First-principles data

r²SCAN predicts that BaMn4GeSe3 (space group Amm2, #38) has a net magnetic moment μ of 0.00 μ_B/atom.